First-principles data

1. TiCoIrAl (space group Pmmm, orthorhombic): PBEsol+DMFT highest long-lived on-site d-electron moment in the paramagnetic (PM) phase 0.517 Bohr magnetons, largest instantaneous d-shell moment m_inst 1.565 Bohr magnetons, quasiparticle mass renormalisation 1.745